Within r2SCAN+rVV10 with HSE06 band edges, Se_{S} in As2Se2S (C2/m) (in the growth that favours it most) is found to have a formation energy at the VBM for charge state 0 of -0.05 eV, a formation energy at the VBM for charge state -1 of 1.14 eV and a formation energy at the VBM for charge state -2 of 1.65 eV.